O vacancy near the interface of HfO2/SiO2 on Si(001), 0.1 Å into the amorphous HfO2 from interface 2, the first interface of SiO2 with HfO2, at a site bonded to 2 Hf + 1 Si by DFT-HSE06 (remark: one site in one model; the defect moves or rebonds away from this site; this method missed its lab check) => isotropic hyperfine coupling constant A_iso of the 177Hf nucleus with the most spin density, charge state +1 377.1 MHz
O vacancy near the interface of amorphous HfO2 on monolayer MoS2, 5.2 Å from interface 1 in a-HfO2, coordinated by 4 Hf by HSE06+D3(BJ) (remark: one site in one model; this method missed its lab check) => isotropic hyperfine coupling constant A_iso of the 177Hf nucleus with the most spin density, charge state +1 101.2 MHz
an O vacancy near the interface of amorphous HfO2 on amorphous Al2O3, 1.0 Å into the amorphous Al2O3 from interface 2, at a site bonded to 2 Al + 1 Hf by DFT-HSE06 (remark: one site in one model; this method missed its lab check) => isotropic hyperfine coupling constant A_iso of the 177Hf nucleus with the most spin density, charge state +1 285.8 MHz
O vacancy near the interface of m-HfO2(001) on a-SiO2, in monoclinic HfO2, 2.6 Å from interface 2, at a 4-Hf coordinated site by DFT-HSE06 (remark: one site in one model; this method missed its lab check) => isotropic hyperfine coupling constant A_iso of the 177Hf nucleus with the most spin density, charge state +1 58.3 MHz
O-vacancy defect near the interface of an amorphous HfO2 film on amorphous InGa3Zn2O8, 4.4 Å from interface 1 in a-HfO2, coordinated by 3 Hf by DFT-HSE06 (remark: one site in one model; this method missed its lab check) => isotropic hyperfine coupling constant A_iso of the 177Hf nucleus with the most spin density, charge state +1 146.8 MHz
O vacancy close to the o-Hf0.5Zr0.5O2(100)/a-SiO2 heterointerface, d = 3.0 Å from interface 1 into the orthorhombic Hf0.5Zr0.5O2 layer, nearest neighbours 2 Hf, 2 Zr by DFT-HSE06 (remark: one site in one model; this method missed its lab check) => isotropic hyperfine coupling constant A_iso of the 177Hf nucleus with the most spin density, charge state +1 123.8 MHz